Calculated properties

[DFT-r2SCAN] Cu2ZrIn in Fm-3m: spectral bandwidth of optical hyperbolicity = 0.00 eV, chroma √(a*² + b*²) = 9, CIELAB lightness = 71, color coordinate a* = 9, CIELAB yellow-blue coordinate b* = 1, lowest plasma energy ħω_p over all polarisations = 5.22 eV
[r2SCAN+DMFT at 600 K with a U on the anions] NiTaO4 in I41md, double counting: following, bands: r2scan, kelvin: 600, wavelength: 633: DMFT reflectance at 633 nm = 14 %, DMFT absorption coefficient at 633 nm = 5.3 per μm, DMFT absorption onset (α = 5 μm⁻¹) in the insulating state = 0.5 eV, DMFT solar absorptance of an insulating film 200 nm thick = 77 %